First-principles data

When PdPtAl4 (P4/mmm) is calculated with r²SCAN, the magnetic moment per atom is 0.00 μB/atom.

We ran r²SCAN+rVV10 on BiSeO₂ (P4/nmm) and found that its magnetic moment per atom is 0.00 μB/atom.

We ran r²SCAN on Al₂Si (P2₁/m) and found that its magnetic moment per atom is 0.00 μB/atom.

We ran r²SCAN+U on CuCoInO4 (P2/m) and found that its magnetic moment per atom is 0.00 μB/atom.

We ran r²SCAN on Ti₂TaVN₆ (P4̄m2) and found that its magnetic moment per atom is 0.00 μB/atom.

When NiInGe (Cmce) is calculated with r²SCAN, the magnetic moment per atom is 0.00 μB/atom.

We ran r²SCAN on NaCrP₂S₆ (Fdd2) and found that its magnetic moment per atom is 0.30 μB/atom.

We ran r²SCAN on ZrSi₂N₄ (P3₁) and found that its magnetic moment per atom is 0.00 μB/atom.

We ran r²SCAN on V₇Mn₈Si (R3m) and found that its magnetic moment per atom is 0.01 μB/atom.

When Mn₂O₃ (Pa3̄) is calculated with r²SCAN+U, the magnetic moment per atom is 1.60 μB/atom.

When Sc₂Ge (Pnma) is calculated with r²SCAN, the magnetic moment per atom is 0.62 μB/atom.

When CuCoIn2Se5 (P1) is calculated with r²SCAN+rVV10 (remark: the magnetic order is undecided), the magnetic moment per atom is 0.03 μB/atom.